[PBE0] Ge1 O8 Si3 [P321, No. 150] (remark: doubtful: it includes the strain energy of another functional's geometry): relative energy E_rel (reference: P3 ordering) = 0.044 meV/atom